DFT results

Hf4NiP [P4/mcc], r2SCAN structure / GGA-PBEsol / ballistic conductance per unit area across the (001) plane: 0.508 ×10¹⁵ S/m² / ballistic conductance per unit area across the (100) plane: 0.368 ×10¹⁵ S/m² / ballistic conductance per unit area across the (110) plane: 0.378 ×10¹⁵ S/m² / ballistic conductance per unit area across the (101) plane: 0.474 ×10¹⁵ S/m² / ballistic conductance per unit area across the (111) plane: 0.455 ×10¹⁵ S/m²
diamond cubic Si [Fd-3m], I on Si's site / r2SCAN with HSE06 band edges / charge-state transition level (2+/+) referenced to the VBM: 0.40 eV / charge-state transition level (2+/+) under the CBM: 0.74 eV / charge-state transition level (+/0) referenced to the VBM: 0.99 eV / charge-state transition level (+/0) under the CBM: 0.15 eV
an isolated pair of neutral O and Ba atoms, lowest electronic state found, head-on collision, by centre-of-mass energy / scalar-relativistic r2SCAN (remark: not checked against measurements) / turning-point distance for a collision energy of 1000 eV: 0.4767 Å / turning-point distance for a collision energy of 3000 eV: 0.3117 Å
NaCl-type Al0.67Sc0.33N with Lu substituting 4.17% of the cations, fully relaxed, single Al30Sc16Lu2N48 SQS / r2SCAN+rVV10 / effective coordination number of nitrogen: 5.8 / average first-shell bond length of N: 2.110 Å
bare amorphous InGaZnO4, C atom (bonded to H, 2 C and Mg; one of 2 alike) of intact adsorbed MgCp2, coverage 0.86 per nm² / HSE06 ΔSCF on r2SCAN+rVV10 geometries (remark: its lab check passed, but had no case like this; one small patch, and a learned potential made the glass; partly dissociated, with a bond stretched by over 18%; at best metastable, as a reacted form is lower) / C 1s core-level binding energy (CLBE, from the surface's pre-adsorption vacuum level, aligned to one measured peak): 289.63 eV
hydrogen interstitial (H_i) in a-In-Ga-Zn-O with In:Ga:Zn = 1:3:6, N = 154 atoms, sample 4 / DD-PBE0 (remark: a learned potential made the glass; not checked against measurements) / E_CBM − ε(+1/-1) for the lowest-energy site at each q (hydride only at q = -1): 0.27 eV / (+1/-1) charge transition level below the conduction band minimum, between the most stable site of each charge state: 0.59 eV
4H-SiC [P63mc], O on C's site, 4H polytype, charge +1, spin 1/2, on the hexagonal site of C, about Cs symmetry, nucleus: Si with 4 C at 1.88 to 1.89 Å, 3.09 Å from the atom with the most spin, mean of 2 alike / r2SCAN on HSE06 geometries (remark: the isotropic part lacks core polarization) / Fermi-contact hyperfine coupling a for silicon-29: -33.0 MHz / ²⁹Si anisotropic hyperfine parameter b (with A∥ = a + 2b): -1.25 MHz
dimerized Si0.5Ge0.5(100)-2×1 with one H adsorbed at each end of every dimer, reaction Si-H* + GaMe3 → Si-GaMe2* + CH4 (ligand exchange on a hydrogen-ended surface), in-plane supercell area 1.22 nm² / transition-state theory on rev-vdW-DF2//r2SCAN+rVV10 (remark: not checked against measurements; one random arrangement of the alloy) / log₁₀ of the first-order rate constant for reaction from the adsorbed state, in s⁻¹, at 300 °C: 3.4 / log₁₀ of the first-order rate constant for reaction from the adsorbed state, in s⁻¹, at 400 °C: 4.8
the aqueous equilibrium [Ga(NH3)(H2O)5]³⁺ + NH3 ⇌ [Ga(NH3)2(H2O)4]³⁺ + H2O / ωB97M-V/SMD//B3LYP-D4 with 12 explicit outer waters (remark: this method missed its lab check; the method's mean absolute error on like measurements is 1.8 log units) / log10 of the association constant at 25 °C: 4.4 / standard-state reaction Gibbs free energy (25 °C): -25.3 kJ/mol
an isolated pair of neutral He and Tc atoms, lowest electronic state found, spin-unrestricted / scalar-relativistic r2SCAN / number of excess majority-spin electrons at a distance of 0.7 Å: 3 / number of excess majority-spin electrons at a distance of 0.8 Å: 3 / number of excess majority-spin electrons at a distance of 0.9 Å: 3 / number of excess majority-spin electrons at a distance of 1 Å: 3 / number of excess majority-spin electrons at a distance of 1.1 Å: 3 / number of excess majority-spin electrons at a distance of 1.2 Å: 3
elementary step SiH(CH3)3* + * → Si(CH3)3* + H* on Mo(110) / harmonic transition-state theory on r2SCAN+rVV10//rev-vdW-DF2 (remark: the same calculation in rev-vdW-DF2 missed its lab check on barriers; the path may rise further; it probably has a faster way to split; only an estimate, as no saddle converged) / base-10 logarithm of the forward reaction rate constant in s⁻¹ at 200 °C: 10.0 / base-10 logarithm of the forward reaction rate constant in s⁻¹ at 300 °C: 10.2 / base-10 logarithm of the forward reaction rate constant in s⁻¹ at 400 °C: 10.4 / log10 of the reverse rate constant in s⁻¹ at 300 °C, per site at unit coverages: -2.8 / log₁₀ of the surface reaction probability per collision from the gas phase at 300 °C: -0.9
amorphous In-Ga-Zn oxide (In:Ga:Zn = 2:1:2), O atom (bonded to 2 In and 1 Zn; 2.90 Å from the defect) at an O vacancy holding two H (charge 0; as two H on metals; the missing O was bonded to 3 In and 1 Ga; nearest metals Ga at 1.9 Å, In at 2.3 Å, In at 2.6 Å, In at 2.6 Å and Ga at 3.3 Å) / r²SCAN (remark: such values missed their lab check; a learned potential made the glass) / ¹⁷O quadrupolar coupling constant C_Q: 3.97 MHz / quadrupolar asymmetry parameter ηQ: 0.46
hydroxyl-terminated α-Al2O3(0001) (15.3 μ-OH/nm²), band of the bend of OH bonded to two Al (the higher in wavenumber of 2 such; 21 modes per cell), 1.4 nm² per periodic cell / rev-vdW-DF2 (remark: such values missed their lab check in r2SCAN+rVV10) / mean harmonic wavenumber weighted by IR intensity: 911 cm-1
the reaction Ru(EtCp)(dmpd)(g) + 14 HCOOH(g) → Ru(s) + 28 CO(g) + 24 H2(g), dmpd: 2,4-dimethylpentadienyl / RPBE//rev-vdW-DF2 (remark: this method missed its lab check, putting depositions too far uphill) / reaction energy (electronic): 30.07 eV / ΔG_rxn (200 °C, each gas at 1 bar): -0.63 eV / ΔG_rxn (300 °C, each gas at 1 bar): -5.74 eV / ΔG_rxn (400 °C, each gas at 1 bar): -10.88 eV
hexagonal pentatitanium trisilicide [P63/mcm], interstitial Ni diffusion / optB86b-vdW on r2SCAN geometries (remark: not checked against measurements) / activation energy for migration in the [001] direction: 0.30 eV / 3D migration barrier: 2.45 eV / formation energy of the highest transition state for Ni migration, referenced to bulk Ni: 0.59 eV
hydroxylated monoclinic HfO2(001) (bridging OH density 7.6 nm⁻²), band of the antisymmetric Si-C stretch of CH3 bonded to Si (mixed with the rock of CH3 bonded to Si; one mode per cell) at the reacting site after the step O-H* + SiMe3(NMe2) → O-SiMe3* + HNMe2, 1.1 nm² per periodic cell / GGA-PBEsol (remark: not checked against measurements; the product may have lower forms) / infrared intensity I⊥ (per cell, field perpendicular to the surface plane): 0.0 km/mol
V_O with added N near the a-Al2O3/a-SiO2 interface, 0.6 Å from interface 1 on the amorphous Al2O3 side / HSE (remark: one site in one model; not checked against measurements) / binding energy of N relative to a free N atom (positive if bound), charge state 0 before and after binding: 4.71 eV / binding energy with respect to atomic N (positive = exothermic binding) at EF = EV + Eg/2 of amorphous Al2O3: 4.71 eV
β-Si3N4(0001) with 6.0 NH2 and 6.0 NH per nm², etch step (*N)SiF3 + H2O(g) + H2O(g) → *NH + H2O(g) + SiF3(OH)(g) (H2O breaking the last Si-N back bond, with a second H2O as the proton's relay; once the site has reacted with 2 HF; the site also has a dative bond), 1.50 nm² cell / rev-vdW-DF2//r2SCAN+rVV10 (remark: not checked against measurements; the reference surface relaxed to a lower form) / total co-adsorption energy of the two molecules in the initial state, negative for binding: -1.07 eV
dissociation of cyclo[C(CH2)CHCHCHCH]* into cyclo[C(CH2)CCHCHCH]* and H* on Sc/Si-terminated ScSi(010) (c < a < b setting) / rev-vdW-DF2 / breaking C-H bond distance at the TS: 1.57 Å / ν‡ (magnitude of the imaginary frequency, fixed slab): 1149 cm-1 / net Bader charge of the adsorbate at the transition state: -1.79 e / ZPE difference between transition state and initial state: -0.19 eV
gas-phase dissociative electron attachment e⁻ + HfMeCl3 → HfMeCl2⁻ + Cl / B2GP-PLYP-D3(BJ)//ωB97X-D3(BJ) (remark: not checked against measurements) / reaction threshold energy from thermochemistry at 0 K: 4.39 eV
elementary step CCHCH2CCCHCHC* + * → CCHCHCCCH2CC* + H* on Ir(211) / r2SCAN+rVV10//rev-vdW-DF2 (remark: the same calculation in rev-vdW-DF2 missed its lab check) / activation energy (Ea) relative to the adsorbed reactant state: 1.16 eV
F at a subsurface interstitial site of Si-terminated CoSi2(111), energetically most favourable site 2.58–5.16 Å into the slab, at 2.0 F atoms per square nanometre / rev-vdW-DF2 / maximum host-atom displacement: 0.60 Å / host-lattice distortion energy E_dist: 2.53 eV
a-Ta2O5 with a surface OH coverage of 4.7 per nm², reaction O-H* + MoO2Cl2 → O-MoO2Cl* + HCl at a full inhibitor layer of ethanol (bound by EtOH + OH* → C2H5O* + H2O; 4.7 per nm²), less one molecule per cell,, in-plane cell area 1.27 nm² / HSE06-D3(BJ)//r2SCAN+rVV10 (remark: not checked against measurements; from a constrained structure, not a true saddle; one patch of a glass that a learned potential made; the products lie above the transition state; the slab has a lower form) / ETS − E(separated reactants): -0.47 eV / ΔE‡ shift of the TS level by the inhibitor (inhibited − uninhibited, best site on each): 0.91 eV
cubic Y2O3 [Ia-3], vacancy of O, net spin 1 μB at charge +1 and 0 μB at charge 0 / HISS (remark: such barriers missed their lab check, and real ones can be far lower) / Eb,n (classical, CC diagram, q = +1 before capture): 0.22 eV / Marcus barrier for electron capture in charge state +1: 0.19 eV